crystal & symmetry & method & remark & result \\
\hline
anatase TiO$_2$ & - & r²SCAN & no self-trapped carrier was found & electron self-trapping energy 0.00 eV \\
Co1 Sn1 Zr1 (30-32) & No. 189 & r²SCAN & - & surface energy 1.6 J/m² \\